DFT results

transition-state theory on RPBE//r2SCAN+rVV10 predicts that the reaction CH3(g) + H* → CH4(g) (abstraction by a radical) at a surface C atom at a step's edge on H-saturated 4H-SiC(0001) with single-bilayer steps (2.62 nm² cell) (remark: r2SCAN+rVV10 missed its lab check on barriers) has a log10 of the number of barrier crossings per second per free site from the gas at 1 Torr, 1100 °C of 1.6, a log10 of the number of barrier crossings per second per free site from the gas at 1 Torr, 1350 °C of 2.1 and a log10 of the number of barrier crossings per second per free site from the gas at 1 Torr, 1600 °C of 2.4.
transition-state theory on HSE06-D3(BJ)//r2SCAN+rVV10 with a CCSD(T) cluster correction predicts that the etch step (*Si)3Si(CH3) + HF(g) → (*Si)2SiF(CH3) + *SiH (HF breaking the Si-Si back bond) on Si(111), with one CH3 on each top Si atom (1.15 nm² cell) (remark: r2SCAN+rVV10 missed its lab check on barriers; a lower path may exist) has a decadic logarithm of the barrier-crossing frequency per vacant site in s⁻¹ from the gas at 1 Torr and 25 °C of -39.6, a decadic logarithm of the barrier-crossing frequency per vacant site in s⁻¹ from the gas at 1 Torr and 250 °C of -21.4 and a decadic logarithm of the barrier-crossing frequency per vacant site in s⁻¹ from the gas at 1 Torr and 600 °C of -11.6.